InGa3Al2N6 [P3m1], C substituting for N (site 5 of 6), 1 in 18
functional: DFT (PBE)
remark: doubtful: the moment doesn't fit the electron count, so bands are partly filled on this k-mesh
total spin moment m_s of the cell: 0.750 Bohr magnetons
maximum atom-resolved spin moment: 0.194 Bohr magnetons

rhombohedral Al₂O₃ [R3m, rhombohedral], point defect Cd_Al (5-fold site), 1 out of 14
functional: DFT (PBE)
total spin moment m_s of the cell: 0.924 Bohr magnetons
maximum atom-resolved spin moment: 0.196 Bohr magnetons

rock-salt LiH, point defect Ni_Li, x_Ni = 12.5%
functional: r2SCAN meta-GGA
total spin moment m_s of the cell: 1 Bohr magnetons
maximum atom-resolved spin moment: 0.758 Bohr magnetons

MgZnO2 [P3m1], neutral Mg vacancy (site 3 of 3), 36-atom cell
functional: r2SCAN meta-GGA
total spin moment m_s of the cell: 2 Bohr magnetons
maximum atom-resolved spin moment: 0.327 Bohr magnetons

tetragonal Ba₂CaWO₆ [I4/m, tetragonal], point defect V_Ba⁰, simulation box of 30 atoms
functional: DFT (PBE)
total spin moment m_s of the cell: 2 Bohr magnetons
maximum atom-resolved spin moment: 0.286 Bohr magnetons

Ga2SeS [P3m1], As substituting for S (site 4 of 4), 1 in 12
functional: PBE+D3(BJ)
remark: doubtful
total spin moment m_s of the cell: 0.124 Bohr magnetons
maximum atom-resolved spin moment: 0.022 Bohr magnetons

corundum-type In2O3 [R-3c], N substituting for O, 8.33% N
functional: r2SCAN meta-GGA
total spin moment m_s of the cell: 0.996 Bohr magnetons
maximum atom-resolved spin moment: 0.569 Bohr magnetons

rhombohedral LiAlS₂ [R3m, rhombohedral], point defect Mg_Al, 1 out of 7
functional: DFT (PBEsol)
remark: doubtful: the moment doesn't fit the electron count, so bands are partly filled on this k-mesh
total spin moment m_s of the cell: 0.563 Bohr magnetons
maximum atom-resolved spin moment: 0.116 Bohr magnetons